DFT results

Compound, Symmetry, Method, Result
SnGeTe3, "P-31m, No. 162", r²SCAN+rVV10, volume 31.8 Å³ per atom
NaAuPbSe2, P2/c, DFT (r2SCAN), electron effective mass 0.32 electron masses